Calculated properties

## Si(001)-(2×1):H surface (termination intact outside the sites involved), band of the twist of BH2 bonded to Ge and Si (mixed with the wag of H bonded to B and Si; one mode per cell) at the reacting site after the step B2H6(g) → BH3* + BH3(g) (at the two atoms of one dimer (bare Si and bare Ge)), in-plane cell area of 2.4 nm²
rev-vdW-DF2 results
remark: not checked against measurements; the product may have lower forms
infrared band strength per cell for out-of-plane polarisation: 0.0 km/mol